{"formula": "Mo on Hf's site in amorphous Hf41Si11N48", "case": "mean over sites", "xc": "r2SCAN meta-GGA", "remark": "not checked against measurements; a learned potential made the glass; the electronic state varies in some hops; some hops differ from the host atom's; sites were chosen for an easy hop of the host's atom", "activation energy of the vacancy hop relative to that of Hf itself (difference in barriers minus vacancy binding) [eV]": 0.15}